superlattice of alternating (110) layers of perovskite SrTiO3 and CaTiO3, 1 and 3 cation planes in turn, stress-free, space group Pcc2; DD-PBE0 on r2SCAN+rVV10 geometries (remark: not checked against measurements); calculated band-gap energy: 3.90 eV
HF-mediated In–P bond scission in the InP model cluster In(OH)2(H2O)-PH2 in water, 2 extra explicit H2O, [etchant] = 1 M, incoming ligand coordinates to the metal first; ωB97M-V/SMD//B3LYP-D4 (remark: this method missed its lab check; includes the metal's uptake of water; the metal may hold too few waters); ΔE_elec of the product complex vs. separated reactants: -43.9 kJ/mol